Computed values

* polar orthorhombic (Pca21) HfO2 with Gd on 12.5% of the cation sites and compensating vacancies on 3.12% of the O sites, film orientation (001), 0% biaxial strain, Hf28Gd4O62 simulation cell, one quasi-random structure: r2SCAN+rVV10 avg. polar displacement of anions vs. ideal fluorite lattice sites 0.245 Å
* polar orthorhombic (Pca21) HfO2 with In on 6.25% of the cation sites and compensating vacancies on 1.56% of the O sites, film orientation (001), +2% biaxial strain, Hf30In2O63 simulation cell, one quasi-random structure: r2SCAN+rVV10 avg. polar displacement of anions vs. ideal fluorite lattice sites 0.249 Å
* polar orthorhombic (Pca21) HfO2 with Eu on 12.5% of the cation sites and compensating vacancies on 3.12% of the O sites, 0 GPa, Hf28Eu4O62 quasirandom supercell, single configuration: r2SCAN+rVV10 avg. polar displacement of anions vs. ideal fluorite lattice sites 0.244 Å